r2SCAN predicts that Tm2CdGe2 in P4/mbm has a volume-specific absorption cross-section σ_abs/V of a small sphere in H₂O (400–700 nm) of 11 μm²/μm³ and a volume-specific absorption cross-section σ_abs/V of a small sphere in H₂O (700–1350 nm) of 5.0 μm²/μm³.
r2SCAN gives Pd8SnAs2 in C2/m a volume-specific absorption cross-section σ_abs/V of a small sphere in H₂O (400–700 nm) of 21 μm²/μm³ and a volume-specific absorption cross-section σ_abs/V of a small sphere in H₂O (700–1350 nm) of 5.8 μm²/μm³.
r2SCAN gives Ca3Au8Sb in R3m a volume-specific absorption cross-section σ_abs/V of a small sphere in H₂O (400–700 nm) of 20 μm²/μm³ and a volume-specific absorption cross-section σ_abs/V of a small sphere in H₂O (700–1350 nm) of 4.3 μm²/μm³.
r2SCAN+rVV10 gives K2Cu2Te5 in Cmcm a volume-specific absorption cross-section σ_abs/V of a small sphere in H₂O (400–700 nm) of 14 μm²/μm³ and a volume-specific absorption cross-section σ_abs/V of a small sphere in H₂O (700–1350 nm) of 4.2 μm²/μm³.
r2SCAN predicts that Y3Ni2Ge4 in C2/m has a volume-specific absorption cross-section σ_abs/V of a small sphere in H₂O (400–700 nm) of 17 μm²/μm³ and a volume-specific absorption cross-section σ_abs/V of a small sphere in H₂O (700–1350 nm) of 6.8 μm²/μm³.
r2SCAN predicts that La2Pt4B in P21/m has a volume-specific absorption cross-section σ_abs/V of a small sphere in H₂O (400–700 nm) of 15 μm²/μm³ and a volume-specific absorption cross-section σ_abs/V of a small sphere in H₂O (700–1350 nm) of 4.9 μm²/μm³.
r2SCAN+U gives MnCr2SbO8 in Cmmm a volume-specific absorption cross-section σ_abs/V of a small sphere in H₂O (400–700 nm) of 4.2 μm²/μm³ and a volume-specific absorption cross-section σ_abs/V of a small sphere in H₂O (700–1350 nm) of 4.0 μm²/μm³.
r2SCAN gives CuAu6Sn in P4/mmm a volume-specific absorption cross-section σ_abs/V of a small sphere in H₂O (400–700 nm) of 23 μm²/μm³ and a volume-specific absorption cross-section σ_abs/V of a small sphere in H₂O (700–1350 nm) of 2.9 μm²/μm³.
r2SCAN gives Ba3Ca4Au4 in Immm a volume-specific absorption cross-section σ_abs/V of a small sphere in H₂O (400–700 nm) of 55 μm²/μm³ and a volume-specific absorption cross-section σ_abs/V of a small sphere in H₂O (700–1350 nm) of 6.4 μm²/μm³.
r2SCAN predicts that Mg5HfPt6 in Cmmm has a volume-specific absorption cross-section σ_abs/V of a small sphere in H₂O (400–700 nm) of 19 μm²/μm³ and a volume-specific absorption cross-section σ_abs/V of a small sphere in H₂O (700–1350 nm) of 3.6 μm²/μm³.
r2SCAN+rVV10 predicts that Sb5Se in Imm2 has a volume-specific absorption cross-section σ_abs/V of a small sphere in H₂O (400–700 nm) of 8.6 μm²/μm³ and a volume-specific absorption cross-section σ_abs/V of a small sphere in H₂O (700–1350 nm) of 1.7 μm²/μm³.
r2SCAN gives L21 Ni2CuSn a volume-specific absorption cross-section σ_abs/V of a small sphere in H₂O (400–700 nm) of 24 μm²/μm³ and a volume-specific absorption cross-section σ_abs/V of a small sphere in H₂O (700–1350 nm) of 7.9 μm²/μm³.
r2SCAN predicts that Y6BiP3Se2 in C2/m has a volume-specific absorption cross-section σ_abs/V of a small sphere in H₂O (400–700 nm) of 10 μm²/μm³ and a volume-specific absorption cross-section σ_abs/V of a small sphere in H₂O (700–1350 nm) of 13 μm²/μm³.
r2SCAN predicts that B2 ScIr in Pm-3m has a volume-specific absorption cross-section σ_abs/V of a small sphere in H₂O (400–700 nm) of 24 μm²/μm³ and a volume-specific absorption cross-section σ_abs/V of a small sphere in H₂O (700–1350 nm) of 3.5 μm²/μm³.
r2SCAN predicts that Sr3Pt2Ge4 in C2/m has a volume-specific absorption cross-section σ_abs/V of a small sphere in H₂O (400–700 nm) of 16 μm²/μm³ and a volume-specific absorption cross-section σ_abs/V of a small sphere in H₂O (700–1350 nm) of 7.0 μm²/μm³.
r2SCAN predicts that Hf6IrSn2 in P-62m has a volume-specific absorption cross-section σ_abs/V of a small sphere in H₂O (400–700 nm) of 15 μm²/μm³ and a volume-specific absorption cross-section σ_abs/V of a small sphere in H₂O (700–1350 nm) of 5.1 μm²/μm³.